Computed values

| crystal | symmetry | system | functional | result |
|---|---|---|---|---|
| Co4 Ga3 Ni1 | P4/mmm | - | DFT (PBEsol) | DOS within ~0.2 eV of E<sub>F</sub> 0.794 states/eV per atom; spin polarization near E<sub>F</sub> -45.66 %; maximum atom-resolved spin moment 0.907 Bohr magnetons |
| In1 Ni3 | I4/mmm | - | OFR2 | DOS within ~0.2 eV of E<sub>F</sub> 1.409 states/eV per atom; Fermi velocity averaged over the Fermi surface 1.831 10⁵ m/s |
| Cd2 Co2 La4 Zn1 | Pm | biaxially strained by +3% in the (001) plane | r2SCAN meta-GGA | DOS within ~0.2 eV of E<sub>F</sub> 0.718 states/eV per atom; total energy per atom referenced to zero strain 8.729 meV per atom; direction-averaged in-plane stress σ<sub>ip</sub> (positive for tension) 1.936 GPa |
| Nb1 Ru3 Si2 V1 | R3m | - | DFT-LDA | DOS within ~0.2 eV of E<sub>F</sub> 0.146 states/eV per atom |
| Os1 Ru1 Zr8 | P-1 | uniaxial [001] strain of -1.6% | DFT (PBEsol) | DOS within ~0.2 eV of E<sub>F</sub> 1.034 states/eV per atom; total energy per atom referenced to zero strain 2.845 meV per atom; uniaxial normal stress (compression negative) -2.956 GPa |
| Cu1 Sb3 Ti2 | P-4m2 | - | DFT (PBEsol) | DOS within ~0.2 eV of E<sub>F</sub> 0.773 states/eV per atom |
| Ca1 Pt1 Sb2 | P4/nmm | using the CaNiSb<sub>2</sub> cell parameters | BLYP | DOS within ~0.2 eV of E<sub>F</sub> 0.461 states/eV per atom |
| IrCo2PtSi4 | Pmmm | - | r2SCAN meta-GGA | DOS within ~0.2 eV of E<sub>F</sub> 0.362 states/eV per atom; spin polarization near E<sub>F</sub> 7.04 %; maximum atom-resolved spin moment 0.832 Bohr magnetons |
| TiVSi | P4/nmm | - | DFT-LDA | DOS within ~0.2 eV of E<sub>F</sub> 0.499 states/eV per atom |
| Ag8 Ni1 | I4/mmm | - | DFT (PBEsol) | DOS within ~0.2 eV of E<sub>F</sub> 0.335 states/eV per atom; VRH shear modulus G 38.68 GPa; VRH-averaged elastic modulus E 105.3 GPa; elastic constant C<sub>11</sub> 186.0 GPa; elastic constant C<sub>12</sub> 78.68 GPa; elastic constant C<sub>13</sub> 115.1 GPa |
| Hf1 Ta1 Te6 Zr1 | Cm | - | r2SCAN+D3(BJ) | DOS within ~0.2 eV of E<sub>F</sub> 0.426 states/eV per atom; VRH shear modulus G 22.05 GPa; VRH-averaged elastic modulus E 53.06 GPa; Voigt-Reuss-Hill Poisson ratio ν<sub>VRH</sub> 0.203 |
| La2V2C3 | C2/m | on the lattice of La2Cr2C3 | WC | DOS within ~0.2 eV of E<sub>F</sub> 0.560 states/eV per atom |
| N5 Ta2 W3 | Amm2 | at p = 2.5 GPa | MGGAC | DOS within ~0.2 eV of E<sub>F</sub> 0.373 states/eV per atom |
| BaAg2Pd | Cmcm | -0.8% biaxial strain in the (100) plane | vdW-DF-cx | DOS within ~0.2 eV of E<sub>F</sub> 0.366 states/eV per atom |
| Pt3 Se4 | R-3m | - | TM | DOS within ~0.2 eV of E<sub>F</sub> 0.333 states/eV per atom |
| Al3 Co3 Nb2 | P4mm | uniaxial [110] strain of +2.25% | revTPSS | DOS within ~0.2 eV of E<sub>F</sub> 0.709 states/eV per atom |
| TiTaCu5Pt | Pmm2 | -3.6% biaxial strain in the (001) plane, other dimensions held | HISS | DOS within ~0.2 eV of E<sub>F</sub> 0.442 states/eV per atom |
| Ga1 Ta2 | I4/mmm | using the Ta<sub>2</sub>Cd cell parameters | SOGGA | DOS within ~0.2 eV of E<sub>F</sub> 0.960 states/eV per atom; Fermi velocity averaged over the Fermi surface 3.151 10⁵ m/s |
| Ta3B2 | P4/mbm | -3% biaxial strain in the (110) plane | rSCAN | DOS within ~0.2 eV of E<sub>F</sub> 0.248 states/eV per atom |
| N1 S3 Sn1 | R-3 | uniaxial [11-20] strain of -2.4% | rev-vdW-DF2 | DOS within ~0.2 eV of E<sub>F</sub> 0.245 states/eV per atom; total energy per atom referenced to zero strain 0.654 meV per atom; uniaxial normal stress (compression negative) -0.450 GPa |
| C2 Cu1 N2 Se2 | C2/m | - | r2SCAN+D4 | DOS within ~0.2 eV of E<sub>F</sub> 0.223 states/eV per atom; spin polarization near E<sub>F</sub> -16.10 %; maximum atom-resolved spin moment 0.243 Bohr magnetons |
| Co4 La1 Nb1 | F-43m | - | TM | DOS within ~0.2 eV of E<sub>F</sub> 1.306 states/eV per atom |
| Co2 Nb1 Ru2 Zr1 | Imm2 | - | r2SCAN+rVV10 | DOS within ~0.2 eV of E<sub>F</sub> 1.098 states/eV per atom |
| Co4 Ir3 Rh1 | P4mm | at p = 6 GPa | HLE17 | DOS within ~0.2 eV of E<sub>F</sub> 1.184 states/eV per atom; spin polarization near E<sub>F</sub> -40.20 %; maximum atom-resolved spin moment 1.939 Bohr magnetons |